Computed values

In the lab, NaTl (Fd-3m) shows a formation enthalpy of -33.08 kJ/mol (298 K).
Task: estimate the r2SCAN+SOC result for NaTl [Fd-3m].
Answer: E_f -0.2 eV atom⁻¹

Q: What does MACE-MPA-0 (machine-learned potential) give for TiSn2Ba3O9 [P4/mmm]?
A: The E_f is -2.6 eV atom⁻¹.

Task: estimate the MACE-MPA-0 (machine-learned potential) result for VSSe [P-3m1] (remark: doubtful: it includes the strain energy of another functional's geometry).
Answer: E_f -0.8 eV atom⁻¹

Task: estimate the GGA-PBEsol result for GeSn2C2 [R3m].
Answer: E_f 0.6 eV atom⁻¹

Task: estimate the r²SCAN result for Al2ScLaO6 [R32].
Answer: E_f -3.6 eV atom⁻¹

Task: estimate the PET-MAD-S 1.6 (machine-learned potential) result for LuYP4C4 [P4/m].
Answer: E_f 0.2 eV atom⁻¹

Task: estimate the SevenNet-0 (machine-learned potential) result for SnZrPb2O6 [P4/mmm].
Answer: E_f -1.9 eV atom⁻¹

Q: What does r2SCAN+rVV10 give for WMo3S3Te5 [Cm]?
A: The E_f is -0.5 eV atom⁻¹.

Q: What does BLYP give for LuYSc2O6 [R32] (remark: doubtful: it includes the strain energy of another functional's geometry)?
A: The E_f is -3.7 eV atom⁻¹.

Q: What does GGA-PBE give for GaCrP [P-62m] (remark: doubtful: it includes the strain energy of another functional's geometry)?
A: The E_f is 0.0 eV atom⁻¹.

Q: What does GGA-PBEsol give for Cu2Fe [Fm-3m]?
A: The E_f is 0.7 eV atom⁻¹.

Task: estimate the r²SCAN result for B4N3As [Cm].
Answer: E_f -0.4 eV atom⁻¹